Calculated properties

PtAu in R-3m, (10-10) surface, 5.8 Å film / DFT-PBE / mean NN distance: 2.740 Å / film thickness t from the outermost nuclear positions: 4.676 Å / minimum distance between any two atoms: 2.650 Å
LaNi2SiGe in I4mm, no. 107, (110)-oriented surface, film thickness 4.1 Å / DFT-PBEsol / mean NN distance: 2.370 Å / film thickness t from the outermost nuclear positions: 2.894 Å / minimum distance between any two atoms: 2.288 Å
thortveitite-type cadmium diarsenate in C2/m, no. 12, (110)-oriented surface, film thickness 10.9 Å / DFT-PBEsol / mean NN distance: 1.809 Å / film thickness t from the outermost nuclear positions: 10.03 Å / minimum distance between any two atoms: 1.700 Å
PtPdSi in I-4m2, (100) surface, 8.0 Å film / DFT-PBEsol / mean NN distance: 2.410 Å / film thickness t from the outermost nuclear positions: 6.043 Å / minimum distance between any two atoms: 2.392 Å